Computed values

We ran HSE06//r2SCAN+rVV10 on rearranged bare monoclinic ZrO₂(001) after replacement of 5.6 O/nm² with 2 Cl each (surface area of 1.07 nm² per cell) (remark: a rebuilt layer, which a real surface needn't reach) and found that its vacuum-referenced VBM of the slab's upper half is -8.69 eV and its lowest empty level of the top half of the slab, measured from vacuum is -4.15 eV.

We ran HSE06//r2SCAN+rVV10 on α-quartz SiO2(10-10) with 7.6 vicinal silanols per nm², after replacing 5.3 OH per nm² by Cl (surface area of 1.31 nm² per cell) and found that its vacuum-referenced VBM of the slab's upper half is -8.86 eV and its lowest empty level of the top half of the slab, measured from vacuum is -1.26 eV.

When GaN(101̄0) whose top Ga and N atoms carry one OH and one H respectively, after F has displaced 6.1 OH per nm² (surface area of 0.99 nm² per cell) is calculated with HSE06//r2SCAN+rVV10, the vacuum-referenced VBM of the slab's upper half is -8.66 eV and the lowest empty level of the top half of the slab, measured from vacuum is -4.83 eV.

We ran r2SCAN+rVV10 on β-Si3N4(0001) with 6.0 OH and 6.0 NH per nm², after adsorbing 5.3 HCl per nm² (1.50 nm² cell) (remark: a rebuilt layer, which a real surface needn't reach; the starting surface has a lower form) and found that its vacuum-referenced VBM of the slab's upper half is -7.13 eV and its lowest empty level of the top half of the slab, measured from vacuum is -1.78 eV.

When H-terminated Ge(111) (one H per top Ge) with 2.4 O per nm² adsorbed (surface area of 1.25 nm² per cell) is calculated with r2SCAN+rVV10 (remark: this method missed its lab check on level shifts), the vacuum-referenced VBM of the slab's upper half is -4.70 eV and the lowest empty level of the top half of the slab, measured from vacuum is -3.94 eV.

We ran HSE06//r2SCAN+rVV10 on diamond(100)-(2×1), with one H on each dimer atom, after adsorbing 1.0 O per nm² (surface area of 1.01 nm² per cell) (remark: a rebuilt layer, which a real surface needn't reach; r2SCAN+rVV10 missed its lab check on level shifts) and found that its vacuum-referenced VBM of the slab's upper half is -5.13 eV and its lowest empty level of the top half of the slab, measured from vacuum is -0.58 eV.